Simulation summary

r2SCAN predicts that Cs4NiPtAs4 in C2/m has a crystal density of 5.41 g/cm3, a decomposition energy (negative if stable) of -3 meV atom⁻¹ and a crystal binding energy relative to isolated atoms of 3.06 eV atom⁻¹.
r2SCAN gives the (10-11) surface plane of ScNbN2 in No. 194 an E_surf of 2.57 J/m2.